First-principles data

According to HSE06, substitutional Zn neighboring a Cr interstitial in diamond cubic silicon (Fd-3m) (charge state 0, S = 2, approximately Cs symmetry) has a total chromium spin population of 3.73 electrons, a total silicon spin population of 0.31 electrons and a total zinc spin population of -0.04 electrons. According to PBEsol on HSE06 geometries, Zr-site Cr in m-zirconia (q = +1, S = 1/2, approximately C1 symmetry) has a total chromium spin population of 1.02 electrons, a total oxygen spin population of -0.04 electrons and a total zirconium spin population of 0.03 electrons. According to r2SCAN on HSE06 geometries, Cr on Mg's site in MgO (Fm-3m) (charge +1, spin 3/2, about Oh symmetry) has a total chromium spin population of 2.80 electrons, a total magnesium spin population of 0.01 electrons and a total oxygen spin population of 0.18 electrons.